With non-SCC DFTB (tight binding), we obtain for Si5C3 (space group No. 160) (+2% strain applied along the [0001] axis) (remark: doubtful: it relaxed to a cell whose proportions differ from the given one's by over 8%) a lowest optical phonon at the zone centre (negative if imaginary) of 122.7 cm⁻¹.

With DFT-r2SCAN, we obtain for ZnTl2SnAs4 (space group I-42m) (on the lattice of ZnTl2SnP4) a lowest optical phonon at the zone centre (negative if imaginary) of 23.04 cm⁻¹.

With DFT-PBEsol, we obtain for AlB3N4 (space group No. 215) (+1.5% strain applied along the [111] axis) a lowest optical phonon at the zone centre (negative if imaginary) of 452.0 cm⁻¹, a mean lattice thermal conductivity at 300 K of 125.1 W/(m K), a lattice thermal conductivity across the c axis at 300 K of 126.7 W/(m K), a lattice thermal conductivity along the c axis at 300 K of 121.9 W/(m K) and a mean lattice thermal conductivity at 300 K with a single isotope of each element of 131.6 W/(m K).

With PBEsol+D3(BJ), we obtain for Te (tellurium) (space group No. 152) (-1% strain applied along the [0001] axis) (remark: doubtful: it relaxed to a cell whose proportions differ from the given one's by over 8%) a lowest optical phonon at the zone centre (negative if imaginary) of 73.85 cm⁻¹.

With MACE-MPA-0 (machine-learned potential), we obtain for La2YNi2 (space group No. 65) a lowest optical phonon at the zone centre (negative if imaginary) of 63.33 cm⁻¹.

Calculations on orthorhombic tungsten phosphide ((010) in-plane biaxial strain of +2%, no out-of-plane cell relaxation) with DFT-PBEsol yield a lowest optical phonon at the zone centre (negative if imaginary) of 113.2 cm⁻¹.

Calculations on Cr3MnIn2 (space group No. 99) with MACE-MPA-0 (machine-learned potential) yield a lowest optical phonon at the zone centre (negative if imaginary) of 81.63 cm⁻¹.

With DFT-PBEsol, we obtain for Ba2InO3F (space group No. 129) ((001) in-plane biaxial strain of +2%, no out-of-plane cell relaxation) a lowest optical phonon at the zone centre (negative if imaginary) of 36.88 cm⁻¹, a mean electronic relative permittivity of 3.970, a long-wavelength refractive index (mean over directions) of 1.992 and a birefringence (extraordinary less ordinary index) of -0.070.

With DFT-r2SCAN, we obtain for Mg5S4Te (space group I-4m2) (+1.5% biaxial strain in the (001) plane) a lowest optical phonon at the zone centre (negative if imaginary) of 56.51 cm⁻¹.

With DFT-PBEsol, we obtain for Ag5Li (space group Pmmm) (on the lattice of Ag5Cu) a lowest optical phonon at the zone centre (negative if imaginary) of 46.61 cm⁻¹.

With DFT-r2SCAN, we obtain for KLu2FeSe6 (space group No. 148) a lowest optical phonon at the zone centre (negative if imaginary) of -49.80 cm⁻¹.

With DFT-PBEsol, we obtain for BeZnPb2N4 (space group I-4) a lowest optical phonon at the zone centre (negative if imaginary) of 104.4 cm⁻¹.

With rVV10, we obtain for N4S5 (space group P21) a lowest optical phonon at the zone centre (negative if imaginary) of 41.10 cm⁻¹.

With PET-OMat-S (machine-learned potential), we obtain for WRu3Si2 (space group No. 123) a lowest optical phonon at the zone centre (negative if imaginary) of 76.72 cm⁻¹.

With MACE-MPA-0 (machine-learned potential), we obtain for NbFe2In (space group No. 225) ((110) in-plane biaxial strain of +1%) a lowest optical phonon at the zone centre (negative if imaginary) of 155.8 cm⁻¹.

Calculations on Cs2MoF5 (space group No. 123) ((001) in-plane biaxial strain of +0.75%) with DFT-PBEsol (remark: not the ground state) yield a lowest optical phonon at the zone centre (negative if imaginary) of 38.97 cm⁻¹.

With DFT-PBEsol, we obtain for Fe2CoMn2Ni (space group No. 99) (remark: doubtful) a lowest optical phonon at the zone centre (negative if imaginary) of 127.8 cm⁻¹.

Calculations on K2SrO2 (space group P-3m1) with SevenNet-l3i5 (machine-learned potential) (remark: doubtful: it relaxed to a cell whose proportions differ from the given one's by over 8%) yield a lowest optical phonon at the zone centre (negative if imaginary) of 81.31 cm⁻¹.

Calculations on ScInN2 (space group No. 12) with PET-OMat-S (machine-learned potential) yield a lowest optical phonon at the zone centre (negative if imaginary) of 119.7 cm⁻¹.

Calculations on BeCdPo2 (space group No. 31) with HISS+SOC yield a lowest optical phonon at the zone centre (negative if imaginary) of 26.97 cm⁻¹.

Calculations on Ge2BiSbSe5 (space group No. 8) with PET-MAD-S 1.6 (machine-learned potential) yield a lowest optical phonon at the zone centre (negative if imaginary) of -86.27 cm⁻¹.

With PET-MAD-S 1.6 (machine-learned potential), we obtain for HfTaGaC (space group No. 164) ((11-20) in-plane biaxial strain of +0.5%) a lowest optical phonon at the zone centre (negative if imaginary) of 58.17 cm⁻¹.

With HISS, we obtain for HfAg2 (space group P4/nmm) a lowest optical phonon at the zone centre (negative if imaginary) of 64.84 cm⁻¹.

With HISS, we obtain for TiPt6Pd (space group P4/mmm) a lowest optical phonon at the zone centre (negative if imaginary) of 89.89 cm⁻¹.

Calculations on MgHfCu4Zn2 (space group No. 123) with MACE-MPA-0 (machine-learned potential) yield a lowest optical phonon at the zone centre (negative if imaginary) of 24.27 cm⁻¹.

Calculations on Lu2RuNi3 (space group R-3m) with PET-OMat-S (machine-learned potential) yield a lowest optical phonon at the zone centre (negative if imaginary) of 89.54 cm⁻¹.

With DFT-r2SCAN, we obtain for In3AlBi4 (space group No. 115) a lowest optical phonon at the zone centre (negative if imaginary) of 23.88 cm⁻¹, a mean lattice thermal conductivity at 300 K of 5.945 W/(m K), a lattice thermal conductivity across the c axis at 300 K of 6.257 W/(m K), a lattice thermal conductivity along the c axis at 300 K of 5.322 W/(m K) and a mean lattice thermal conductivity at 300 K with a single isotope of each element of 5.948 W/(m K).

With vdW-DF-cx, we obtain for chalcopyrite CuBSe2 (space group No. 122) a lowest optical phonon at the zone centre (negative if imaginary) of 61.11 cm⁻¹.

Calculations on NiAsS (nickel arsenic sulfide) (space group No. 31) with SevenNet-l3i5 (machine-learned potential) yield a lowest optical phonon at the zone centre (negative if imaginary) of 101.5 cm⁻¹.

Calculations on Ni6Ge2Si (space group No. 174) with DFT-PBEsol yield a lowest optical phonon at the zone centre (negative if imaginary) of 90.88 cm⁻¹, a resistivity from phonons at 300 K (in the basal plane) of 16.57 μΩ cm, a resistivity from phonons at 300 K (along c) of 11.29 μΩ cm, an electron-phonon coupling constant λ of 0.202 and an electrons' mean free path at 300 K of 11.97 nm.

Calculations on HfVCN (space group No. 31) with DFT-PBEsol yield a lowest optical phonon at the zone centre (negative if imaginary) of 62.66 cm⁻¹.

With DFT-PBEsol, we obtain for ScAl5N6 (space group P3m1) (-3% biaxial strain in the (0001) plane) a lowest optical phonon at the zone centre (negative if imaginary) of 58.75 cm⁻¹.